crystal, symmetry, functional, result
Li3CmSe3, R-3, r2SCAN shifted to the HSE06 gap, zero-frequency electronic refractive index 2.21; optical dielectric constant 4.90; index of refraction n for 589 nm light 2.31; long-wavelength birefringence 0.013; birefringence (λ = 589 nm) 0.015; Abbe number 16
LaAg2PuO2Se2, P4mm, r2SCAN shifted to the HSE06 gap, zero-frequency electronic refractive index 2.57; optical dielectric constant 6.62; index of refraction n for 589 nm light 2.82; long-wavelength birefringence 0.059; birefringence (λ = 589 nm) 0.045; direct-transition absorption onset at α = 1 × 10⁴ cm⁻¹ 2.02 eV
K3UO4, P2/c, r2SCAN+U shifted to the HSE06 gap, zero-frequency electronic refractive index 1.77; optical dielectric constant 3.15; index of refraction n for 589 nm light 1.81; long-wavelength birefringence 0.075; birefringence (λ = 589 nm) 0.081; Abbe number 36
monoclinic Na2AgF6, "P2_1/c, #14", r2SCAN shifted to the HSE06 gap, zero-frequency electronic refractive index 1.73; optical dielectric constant 2.98; index of refraction n for 589 nm light 1.82; long-wavelength birefringence 0.076; birefringence (λ = 589 nm) 0.102; direct-transition absorption onset at α = 1 × 10⁴ cm⁻¹ 2.67 eV
LiTl3F6, Fm-3m, r2SCAN shifted to the HSE06 gap, zero-frequency electronic refractive index 1.81; optical dielectric constant 3.29; index of refraction n for 589 nm light 1.86; Abbe number 27; direct-transition absorption onset at α = 1 × 10⁴ cm⁻¹ 4.31 eV; calculated optical absorption onset relative to E_g 0.01 eV
triclinic C21H25NO6, "P1, #1", r2SCAN+rVV10 shifted to the HSE06 gap, zero-frequency electronic refractive index 1.67; optical dielectric constant 2.78; index of refraction n for 589 nm light 1.70; long-wavelength birefringence 0.148; birefringence (λ = 589 nm) 0.178; Abbe number 27
orthorhombic ordered Rb0.5K0.5PbCl3, "Amm2, #38", r2SCAN shifted to the HSE06 gap+SOC, zero-frequency electronic refractive index 1.92; optical dielectric constant 3.68; index of refraction n for 589 nm light 2.06; long-wavelength birefringence 0.052; birefringence (λ = 589 nm) 0.096; direct-transition absorption onset at α = 1 × 10⁴ cm⁻¹ 2.30 eV
cubic Ba2NbWO6, "Fm-3m, #225", r2SCAN+U shifted to the HSE06 gap, zero-frequency electronic refractive index 2.82; optical dielectric constant 7.92; index of refraction n for 589 nm light 1.32; direct-transition absorption onset at α = 1 × 10⁴ cm⁻¹ 1.59 eV; calculated optical absorption onset relative to E_g 1.24 eV; direct-transition absorption onset at α = 10 × 10⁴ cm⁻¹ 1.67 eV
Ag3VSe3S, R3m, r2SCAN+rVV10 shifted to the HSE06 gap, zero-frequency electronic refractive index 2.56; optical dielectric constant 6.55; index of refraction n for 589 nm light 3.26; long-wavelength birefringence 0.006; birefringence (λ = 589 nm) 0.015; direct-transition absorption onset at α = 1 × 10⁴ cm⁻¹ 2.04 eV
K2Na2IO6, C2/m, r2SCAN shifted to the HSE06 gap, zero-frequency electronic refractive index 1.96; optical dielectric constant 3.83; long-wavelength birefringence 0.506; birefringence (λ = 589 nm) 0.766; direct-transition absorption onset at α = 1 × 10⁴ cm⁻¹ 1.25 eV; calculated optical absorption onset relative to E_g 0.10 eV
monoclinic LiAgGaBr5, "C2/c, #15", r2SCAN+rVV10 shifted to the HSE06 gap, zero-frequency electronic refractive index 1.90; optical dielectric constant 3.62; index of refraction n for 589 nm light 1.95; long-wavelength birefringence 0.069; birefringence (λ = 589 nm) 0.077; Abbe number 25
monoclinic C6H8CuN10O2, "P2_1/c, #14", r2SCAN+rVV10 shifted to the HSE06 gap, zero-frequency electronic refractive index 1.71; optical dielectric constant 2.93; index of refraction n for 589 nm light 1.73; long-wavelength birefringence 0.136; birefringence (λ = 589 nm) 0.139; Abbe number 44
rhombohedral Ag3CuF6, "R-3, #148", r2SCAN shifted to the HSE06 gap, zero-frequency electronic refractive index 2.39; optical dielectric constant 5.70; index of refraction n for 589 nm light 1.51; long-wavelength birefringence 0.074; birefringence (λ = 589 nm) 0.382; direct-transition absorption onset at α = 1 × 10⁴ cm⁻¹ 1.69 eV
rhombohedral ThH2Cl2, "R-3m, #166", r2SCAN+rVV10 shifted to the HSE06 gap, zero-frequency electronic refractive index 2.07; optical dielectric constant 4.30; index of refraction n for 589 nm light 2.14; long-wavelength birefringence 0.156; birefringence (λ = 589 nm) 0.176; Abbe number 23
monoclinic Li3W(PO4)2, "C2/m, #12", r2SCAN+U shifted to the HSE06 gap, zero-frequency electronic refractive index 1.81; optical dielectric constant 3.28; index of refraction n for 589 nm light 1.84; long-wavelength birefringence 0.024; birefringence (λ = 589 nm) 0.028; Abbe number 41
triclinic Sr2FeN2, "P-1, #2", r2SCAN shifted to the HSE06 gap, zero-frequency electronic refractive index 2.54; optical dielectric constant 6.45; index of refraction n for 589 nm light 3.03; long-wavelength birefringence 0.204; birefringence (λ = 589 nm) 0.679; direct-transition absorption onset at α = 1 × 10⁴ cm⁻¹ 1.96 eV